- zircon (ZrSiO4), point defect Ce_Si: r2SCAN meta-GGA Bader charge of the Ce atom (defect charge +2) 2.32 e, Bader charge of the Ce atom (defect charge 0) 2.31 e, Bader charge of the Ce atom (defect charge -1) 2.05 e
- rhombohedral barium titanium oxide (space group R3m), point defect Ce_Ti: r2SCAN meta-GGA Bader charge of the Ce atom (defect charge 0) 2.30 e